compound & symmetry & system & theory & remark & highest optical phonon frequency at Γ [cm⁻¹] \\
\hline
LaAgMo$_2$O$_8$ & I-4 & at 15 GPa & r²SCAN & without LO-TO splitting & 909 \\
Ba$_2$PBr & R-3m & - & GGA-PBEsol & without LO-TO splitting & 215 \\
Al$_4$N$_2$AsSb & Pmm2 & - & PET-OMAD-S (machine-learned potential) & doubtful: it relaxed to a cell whose proportions differ from the given one's by over 8%; without LO-TO splitting & 671 \\
Ru$_4$NiPt$_3$P$_4$ & P-43m & - & SevenNet-0 (machine-learned potential) & without LO-TO splitting & 353 \\
CdAlSiN$_3$ & P2$_1$ & -3% (100) biaxial strain & HSE06 & without LO-TO splitting & 953 \\
KYSe2 & P-3m1 & - & r2SCAN+D3(BJ) & without LO-TO splitting & 225 \\
GaBiO$_4$ & Cmmm & - & SevenNet-l3i5 (machine-learned potential) & without LO-TO splitting & 609 \\
SrN$_6$ & Fddd & - & PET-MAD-S 1.6 (machine-learned potential) & without LO-TO splitting & 2173 \\
NaSiH & P2$_1$/m & - & AM05 & without LO-TO splitting & 1798 \\
Tl$_2$CdZnF$_6$ & P4/mmm & at 6 GPa & GGA-PBEsol & without LO-TO splitting & 563 \\
LaZrPd$_2$Ge$_2$ & P-3m1 & - & GGA-PBEsol & without LO-TO splitting & 221 \\
CdHgSTe & Pmm2 & - & LDA & without LO-TO splitting & 267 \\
Ta2V2GeSi & P4mm & - & PET-MAD-S 1.6 (machine-learned potential) & without LO-TO splitting & 413 \\
Sc$_2$HfO$_5$ & Cmcm & - & GGA-PBEsol & without LO-TO splitting & 736 \\
TiSi & P4/mmm & in the TiAl lattice & LDA & without LO-TO splitting & 280 \\
K$_2$Li$_2$SeTe & P4mm & -1.2% uniaxial strain parallel to [110] & LDA & without LO-TO splitting & 365 \\
MnFeAl$_2$ & P4/mmm & -1% (100) biaxial strain & HSE06 & without LO-TO splitting & 304 \\
BaMgHg$_2$Al$_2$ & P-3m1 & - & GGA-PBEsol & without LO-TO splitting & 252 \\
Ti$_3$Cu$_2$ & I4/mmm & - & r²SCAN & without LO-TO splitting & 294 \\
PdCuAsS & P4/nmm & - & MACE-MPA-0 (machine-learned potential) & without LO-TO splitting & 307 \\
In$_2$Ga$_3$As$_2$Sb$_3$ & Imm2 & - & r²SCAN & without LO-TO splitting & 235 \\
ordered In$_{0.2}$Al$_{0.8}$N & R-3m & at 8 GPa & r²SCAN & without LO-TO splitting & 845 \\
SrAg$_2$InGe & Imm2 & - & GGA-PBEsol & without LO-TO splitting & 206 \\
YBO$_3$ & Pnma & - & r²SCAN & without LO-TO splitting & 1770 \\